DFT results

formula & space group & system & functional & remark & result \\
\hline
Ti$_2$Fe$_4$SnC & P4/mmm & - & LDA & doubtful: the cell is unstable against strain in DFT & second-order elastic constant C$_{11}$ 356.6 GPa; second-order elastic constant C$_{12}$ 192.0 GPa; second-order elastic constant C$_{13}$ 191.5 GPa; second-order elastic constant C$_{33}$ 365.3 GPa; second-order elastic constant C$_{44}$ -283.2 GPa \\
ScTaO$_4$ & Cmc2$_1$ & +3% biaxial strain in the (001) plane, other dimensions held & SevenNet-l3i5 (machine-learned potential) & - & strain-induced change in total energy 23.42 meV atom⁻¹; mean in-plane stress (negative in compression) 9.020 GPa \\
CGeSi$_4$ & Imm2 & -1.5% uniaxial strain along [100] & GFN1-xTB (tight binding) & - & calculated band gap 0.00 eV \\
ZrSn$_3$O$_8$ & P3m1 & - & MACE-MPA-0 (machine-learned potential) & - & atomic volume 30.6 A^3/atom \\
Ba$_2$FeNbO$_6$ & I4/mmm & - & PET-OMat-S (machine-learned potential) & - & ΔE relative to the P4/mmm ordered structure (33% unlike pairs) -30.25 meV atom⁻¹ \\
AuAl$_2$Bi$_2$ & C2/c & - & PBEsol & - & formation energy from the elements -0.07 eV/atom \\
Pb$_2$Sn$_4$SSe$_5$ & Cm & -1.5% uniaxial strain along [001] & SCAN & - & atomic volume 27.8 A^3/atom \\
BaFCl & P4/nmm & - & HSE06@PBE & - & calculated E$_g$ (direct) 6.815 eV \\